Computed values

Q: What does HSE06 (relaxed in HSE06) give for F on O's site in amorphous InGaZnO4 of low density (4.75 g/cm³) (at an O site originally bonded to Zn at 2.06 Å, In at 2.07 Å, In at 2.09 Å) (remark: a learned potential made the glass; not checked against measurements; one site in one model)?
A: The transition level below conduction band (+1/-1) is 0.10 eV.